First-principles data

monoclinic vanadium iron nickel sulfide V₂FeNiS₂ (space group No. 6) / GGA-PBE / crystallographic density D_x: 6.109 g/cm³ / avg. NN distance r_NN: 2.223 Å / lattice parameter a: 4.396 Å / b-axis lattice constant: 3.150 Å / c-axis lattice parameter: 5.851 Å / lattice parameter β (conventional cell): 109.7 deg
SnTe (space group P63/mmc), started as NiAs type / MS2 (remark: doubtful: it includes the strain energy of another functional's geometry) / energy relative to the rock-salt phase: 61.77 meV per atom